With r2SCAN+rVV10, we obtain for the reaction Si-CH3 + HCl → Si-Cl + CH4 of one molecule with one Si-CH3 bond in porous organosilica glass (SiCOH) with Me/Si = 2/3 (simulation cell: Si27C18O45H54) (at one 1.84 Å bond picked for a low transition state, with the attacked Si bonded to O at 1.62, O at 1.62, O at 1.63 and C at 1.84 Å, and the leaving C to 3 H and 1 Si at angles of 111°, 111° and 112° to the bond, in the product) (remark: the glass is a bond-switching model) a r(Si_attacked–Cl_molecule) of 2.04 Å.
With r2SCAN+rVV10, we obtain for the reaction Si-CH3 + HCl → Si-Cl + CH4 of one molecule with one Si-CH3 bond in methyl-terminated OSG (SiCOH) with Me/Si = 1.0 (Si22C22O33H66 cell) (reaction product from one 1.85 Å bond picked for low TS energy, with 2 O and 2 C on the attacked Si and 3 H and 1 Si on the leaving C, whose other bonds made 111°, 111° and 113° with the reacting bond) (remark: the glass is a bond-switching model) a r(Si_attacked–Cl_molecule) of 2.05 Å.